unimolecular decomposition of CHFI2(g) to CFI2(g) and H(g) by CCSD(T)//ωB97X-D3(BJ) (remark: not checked against measurements) => bond strength (BDE, 0 K) 4.00 eV
unimolecular decomposition of AlH2(NH3)(g) to AlH(NH3)(g) and H(g) by ωB97M-V//ωB97X-D3(BJ) (remark: not checked against measurements) => bond strength (BDE, 0 K) 2.36 eV
unimolecular decomposition of WO2Br2(g) to WOBr2(g) and O(g) by B2GP-PLYP-D3(BJ)//ωB97X-D3(BJ) (remark: not checked against measurements; a ground state's spin is unsure) => bond strength (BDE, 0 K) 7.31 eV
Co(OH) → Co + OH (gas phase) by r2SCAN-D4//ωB97X-D3(BJ) (remark: not checked against measurements) => bond strength (BDE, 0 K) 3.59 eV
the gas-phase dissociation ZnMe(OAc) → ZnMe + OAc by B2GP-PLYP-D3(BJ)//ωB97X-D3(BJ) (remark: not checked against measurements) => bond strength (BDE, 0 K) 4.51 eV
gas-phase dissociation SiMe3(NHSiMe3) → SiMe3 + NHSiMe3 by CCSD(T)//ωB97X-D3(BJ) (remark: not checked against measurements) => bond strength (BDE, 0 K) 5.01 eV
gas-phase dissociation Zr(NMe2)2(OH) → Zr(NMe2)2 + OH by ωB97M-V//ωB97X-D3(BJ) (remark: not checked against measurements; a ground state's spin is unsure; spin-contaminated) => bond strength (BDE, 0 K) 5.59 eV
gas-phase dissociation MeCHO → HCO + CH3, parent molecule: acetaldehyde by ωB97M-V//ωB97X-D3(BJ) (remark: not checked against measurements) => bond strength (BDE, 0 K) 3.60 eV
gas-phase dissociation LaH(OMe)2 → La(OMe)2 + H by r2SCAN-D4//ωB97X-D3(BJ) (remark: not checked against measurements) => bond strength (BDE, 0 K) 2.67 eV
the gas-phase dissociation SbH2(NMe2) → SbH(NMe2) + H by CCSD(T)//ωB97X-D3(BJ) (remark: not checked against measurements) => bond strength (BDE, 0 K) 2.66 eV
gas-phase dissociation Mg(NMe2)(OH) → Mg(OH) + NMe2 by ωB97M-V//ωB97X-D3(BJ) (remark: not checked against measurements) => bond strength (BDE, 0 K) 2.90 eV
the gas-phase dissociation TeO2 → TeO + O by B2GP-PLYP-D3(BJ)//ωB97X-D3(BJ) (remark: not checked against measurements) => bond strength (BDE, 0 K) 3.77 eV
unimolecular decomposition of RhOI2(g) to RhI2(g) and O(g) by r2SCAN-D4//ωB97X-D3(BJ) (remark: not checked against measurements; a ground state's spin is unsure) => bond strength (BDE, 0 K) 4.16 eV
the gas-phase dissociation AlH(iPr) → AlH + iPr by CCSD(T)//ωB97X-D3(BJ) (remark: not checked against measurements) => bond strength (BDE, 0 K) 1.50 eV
the gas-phase dissociation MgH(NH2) → MgH + NH2 by ωB97M-V//ωB97X-D3(BJ) (remark: not checked against measurements) => bond strength (BDE, 0 K) 3.68 eV
the gas-phase dissociation Ta(SiMe3)Cl4 → Ta(SiMe3)Cl3 + Cl by PBE0-D3(BJ)//ωB97X-D3(BJ) (remark: not checked against measurements) => bond strength (BDE, 0 K) 3.92 eV